Calculated properties

Ca2N3Nb (C2/c) was studied in PBEsol, where its average ε∞ equals 6.904 and its direction-averaged n(0) equals 2.627. Within LAK, the neutral nitrogen vacancy (V_{N}) (site 1 of 2) in NTaW (P31m) (27-atom supercell) is found to have a density of states within about 0.4 eV of the Fermi energy of 0.436 states/eV per atom.